Computed values

Calculations on a surface Hf atom (bonded to 5 O and H; 0.9 Å below the adsorbate-free surface's top heavy atom) beside reacted trisilylamine (split into H8NSi3 (on Hf and O) and H (on Hf)) on clean m-HfO₂(001) (surface coverage 0.95 nm⁻²) with HSE06 ΔSCF on r²SCAN+rVV10 geometries (remark: its lab check passed, but had no case like this; the surface is metastable, as it has a lower form; other products may be lower; less sure for a transition metal in a compound) yield a Hf 4f7/2 binding energy shift relative to the substrate peak of -0.27 eV.